Calculated properties

A neutral Ba interstitial in Ba5Sr4Ca4 in P-1 (26-atom cell) was studied in r2SCAN (remark: doubtful: the cells may differ in a second way, such as a distortion that only some of them made, so their differences needn't come from the stated change), where its DOS within ~0.4 eV of E$_F$ equals 1.343 states/eV per atom.
Within r2SCAN+SOC, a monoclinic Sr$_2$Pd$_2$Bi$_3$(100) slab in C2/m (15.9 Å film) is found to have a work function φ of 3.03 eV.
Within r2SCAN, rhombohedral LaNiO$_3$ in R$\bar{3}$c is found to have a DOS within ~0.4 eV of E$_F$ of 0.116 states/eV per atom, a near-E$_F$ spin polarization of 92.81 % and a largest atomic spin magnetic moment of 1.006 μB.
Within r2SCAN, the (110) surface of Ga2GeSe in I-42d (10.1 Å film) is found to have a surface formation energy of 0.64 J/m².
Within HSE06+D3, Bi2TeSeS in C2/m, No. 12 is found to have a mean Te–neighbor distance (3 nearest neighbors) of 3.012 Å and a mean Se–neighbor distance (3 nearest neighbors) of 2.836 Å.
Within r2SCAN, a neutral vacant Rh site (VRh) in tetragonal FeRh$_2$Al$_3$ in P4/mmm (24-atom cell) is found to have an average outward breathing displacement of the defect's nearest neighbours of -0.009 Å and a maximum displacement of a host atom from its unrelaxed position of 0.025 Å.
tetragonal Ta$_2$WMn in P4/mmm was studied in r2SCAN, where its elastic stiffness constant C$_{13}$ equals 166.9 GPa, its elastic stiffness constant C$_{33}$ equals 417.3 GPa, its elastic stiffness constant C$_{44}$ equals 80.03 GPa, its Voigt-Reuss-Hill Poisson ratio ν$_{VRH}$ equals 0.338, its longitudinal acoustic velocity (polycrystalline average) equals 4.845 km s⁻¹ and its polycrystalline shear wave velocity equals 2.399 km s⁻¹.
Within r2SCAN+rVV10, a Pt-for-Pd substitution (PtPd) in hexagonal La$_2$PdAs$_2$ in P6$_3$/mmc (1 in 6) is found to have a substitution energy E$_{sub}$ of -0.15 eV.
Within LDA, a (001)-oriented film of VPd (about 12 Å thick, with Ag for the outermost Pd) is found to have a computed E$_g$ of 0.00 eV.
A 2D sheet of monoclinic WMoSSe$_3$ in P2$_1$/m (4 layers) was studied in HSE06+D3, where its energy of cleavage equals 0.39 J/m².
a tetragonal Sr$_2$Ca$_2$Mg(110) slab in I4/mmm (14.7 Å film) was studied in MACE-MPA-0 (machine-learned potential), where its surface formation energy equals 0.38 J/m².
Si substituting for Sn in ZrPt6Sn in P4/mmm (1 in 4) was studied in r2SCAN, where its lattice parameter a equals 3.993 Å, its lattice parameter c equals 8.106 Å, its avg. dopant–NN distance (12 neighbors) equals 2.778 Å and its volume change per atom equals -0.920 %.
Within HSE06+BSE, orthorhombic K$_2$TlAgH$_4$ in Imm2 is found to have a median energy of optical transitions of 3.093 eV.
A Si-for-Ga substitution (SiGa) (site 1 of 6) in monoclinic Ga$_2$TeS in Cm (1 in 18) was studied in HSE06+D3(BJ), where its computed maximum bandgap in the neighbourhood of the Fermi energy equals 1.520 eV and its computed E$_{LUMO}$ − E$_{HOMO}$ equals 0.000 eV.
A Ge-for-Ga substitution (GeGa) in tetragonal ScRu$_2$Ga$_2$ in P4/mbm (1 in 12) was studied in r2SCAN, where its lattice parameter a equals 7.090 Å, its lattice parameter c equals 3.012 Å, its avg. dopant–NN distance (11 neighbors) equals 2.685 Å and its volume change per atom equals 0.088 %.
Mg4Cd3Hg3S2Se8 in Pm was studied in PBEsol, where its harmonic mean of the directional hole effective masses equals 0.180 m_e, its max. Γ phonon freq. (computed cell) equals 313.8 1/cm, its median energy of optical transitions equals 4.552 eV and its alloy formation enthalpy from the R3m parent compounds Mg$_2$Cd$_3$SSe$_4$ and Mg$_2$Hg$_3$SSe$_4$ equals 1.499 meV/atom.
Within LDA, a P-for-S substitution (PS) in orthorhombic CsCuS in Cmcm (1 in 12) is found to have a total spin moment m$_s$ of the cell of 1 μB and a largest atomic spin magnetic moment of 0.622 μB.
Within Stillinger-Weber (force field), tetragonal Cd$_5$SeTe$_4$ in I$\bar{4}$m2 (remark: without LO-TO splitting) is found to have a highest optical phonon frequency at Γ of 237 1/cm.
orthorhombic Pb$_4$Mg$_2$Ge$_2$SeS$_7$ in Fmm2 was studied in PET-OMat-S (machine-learned potential), where its heat of formation equals -0.62 eV atom⁻¹.
Within LDA, rhombohedral Mg$_2$AuZn$_3$ in R$\bar{3}$m (remark: doubtful: it includes the strain energy of another functional's geometry) is found to have a heat of formation of -0.29 eV atom⁻¹.
monoclinic TlAlI$_4$ in P2$_1$/c was studied in mBJ, where its computed maximum bandgap in the neighbourhood of the Fermi energy equals 4.290 eV and its computed E$_{LUMO}$ − E$_{HOMO}$ equals 4.290 eV.
Within r2SCAN, a neutral vacant Pd site (VPd) (11-fold site) in trigonal Pd$_6$Sb$_2$P in P31m (27-atom cell) is found to have an average outward breathing displacement of the defect's nearest neighbours of 0.006 Å and a maximum displacement of a host atom from its unrelaxed position of 0.321 Å.
Within r2SCAN-L, a neutral vacant Ir site (VIr) (8-fold site) in orthorhombic MgIr$_2$Sn$_2$ in Pmmn (30-atom cell) is found to have a DOS within ~0.4 eV of E$_F$ of 0.374 states/eV per atom.
Within r2SCAN+SOC, orthorhombic Mg$_3$Au$_2$Zn$_2$ in Cmmm is found to have a DOS within ~0.2 eV of E$_F$ of 0.265 states/eV per atom.
monoclinic Sr$_2$AgGe$_2$ in C2/m was studied in WC, where its DOS within ~0.4 eV of E$_F$ equals 0.386 states/eV per atom.
A neutral W vacancy (8-fold site) in Ta3W2Mo in Pm (36-atom cell) was studied in r2SCAN+D3(BJ), where its DOS within ~0.4 eV of E$_F$ equals 0.778 states/eV per atom.
Within HSE06, Au substituting for Rh in IrRhNi2 in I-4m2 (1 in 9) (remark: doubtful: it includes the strain energy of another functional's geometry) is found to have a substitution energy E$_{sub}$ of 1.26 eV.
an orthorhombic Ca$_2$MgNi$_2$(100) slab in Immm (6.2 Å film) was studied in WC, where its work function φ equals 2.67 eV.
Within r2SCAN, RaFAt in P4/nmm (remark: doubtful) is found to have a harmonic mean of the directional hole effective masses of 0.792 m_e.
Within HSE06, a (100) film of Al2BP3 (about 7 Å thick (on the ordered crystal's own axes), with N for the outermost P) is found to have an E$_{vac}$ − E$_{VBM}$ of 5.19 eV.
Within PBEsol, orthorhombic NiSbO$_2$ in C222$_1$ is found to have a magnetic moment of 0.26 μB/atom.
A Cl-for-F substitution (ClF) (site 2 of 6) in triclinic Ag$_3$SbF$_{12}$ in P$\bar{1}$ (1 in 24) was studied in LDA (remark: doubtful: it includes the strain energy of another functional's geometry), where its substitution energy E$_{sub}$ equals 0.94 eV.